Calculated properties

crystal & symmetry & system & method & result \\
\hline
ScIr(BO$_{3}$)$_{2}$ & #148 & - & r2SCAN meta-GGA & crystallographic density D$_{x}$ 6.11 g cm⁻³; E$_{compound}$ − E$_{competing}$ phases 74 meV/atom; cohesive energy 6.48 eV atom⁻¹ \\
La3Th & Pm-3m & - & r2SCAN meta-GGA & cell volume per atom 35.0 Å^3/atom \\
Tl$_{2}$CuAuGe$_{2}$Te$_{6}$ & #15 & - & HSE06 hybrid DFT & calculated smallest direct gap 0.76 eV \\
Be$_{2}$Si$_{9}$S$_{20}$ & #111 & (110) surface & r2SCAN meta-GGA & VBM depth below vacuum 6.40 eV \\
ScTi$_{4}$C$_{4}$O & #139 & - & r2SCAN meta-GGA & cell volume per atom 10.4 Å^3/atom \\
K$_{2}$PtH$_{4}$ & #123 & - & PBE0 & calculated bandgap 2.97 eV \\
CrVO$_{2}$(OH)$_{2}$ & #31 & - & r2SCAN+rVV10 & Λ$_{50}$ at room temperature (phonon BTE, r2SCAN) 27.2 nm; 4-phonon to total scattering rate ratio for heat-carrying modes (phonon BTE, r2SCAN, 300 K) 4.6 % \\
nitrogen trifluoride & #217 & (411) surface & r2SCAN+rVV10 & E$_{surf}$ 0.05 J m⁻² \\